With LAK on r2SCAN geometries, we obtain for an O atom (bonded to 2 In, 1 Ga and 1 Zn; to 2 In and 1 Ga without the defect; 3.63 Å from the defect) at interstitial H (charge -1; as a hydroxyl; nearest metals In at 2.6 Å, In at 2.7 Å, In at 3.0 Å, Zn at 3.0 Å and In at 3.2 Å) in amorphous In-Ga-Zn-O (In:Ga:Zn = 4:2:3) (remark: such values missed their lab check; a learned potential made the glass; metals trap two of the electrons, and in HSE06 such forms are almost never as stable as charge +1) a quadrupole coupling C_Q of ¹⁷O of 1.37 MHz. With LAK on r2SCAN geometries, we obtain for an O atom (bonded to 4 Zn; 3.16 Å from the defect) at interstitial H (charge -1; as a hydroxyl; nearest metals Zn at 2.4 Å, In at 2.5 Å, Zn at 2.6 Å, In at 2.6 Å and Zn at 2.8 Å) in amorphous In-Zn mixed oxide with a molar In-to-Zn ratio of 1:3 (remark: such values missed their lab check; a learned potential made the glass; metals trap two of the electrons, and in HSE06 such forms are almost never as stable as charge +1; includes a lasting rearrangement of the glass) a quadrupole coupling C_Q of ¹⁷O of 2.40 MHz. With LAK on r2SCAN geometries, we obtain for an O atom (bonded to 2 Ga and 1 Zn; to 1 In, 2 Ga and 1 Zn without the defect; 3.83 Å from the defect) at interstitial H (charge -1; as a hydroxyl; nearest metals Ga at 2.4 Å, Ga at 2.5 Å, Zn at 2.8 Å, Ga at 2.9 Å and Ga at 3.1 Å) in InGaZnO4 in the amorphous phase (remark: such values missed their lab check; a learned potential made the glass; metals trap two of the electrons, and in HSE06 such forms are almost never as stable as charge +1) a quadrupole coupling C_Q of ¹⁷O of 4.76 MHz. With HSE06 on r2SCAN geometries, we obtain for an O atom (bonded to 1 In, 1 Ga and 1 Zn; 3.31 Å from the defect) at an O vacancy (charge +2; the missing O was bonded to 1 In and 3 Zn; nearest metals In at 2.0 Å, Zn at 2.4 Å, Zn at 2.4 Å, Zn at 2.5 Å and Zn at 3.1 Å) in amorphous In-Ga-Zn oxide (In:Ga:Zn = 1:1:4) (remark: such values missed their lab check; a learned potential made the glass) a quadrupole coupling C_Q of ¹⁷O of 5.05 MHz.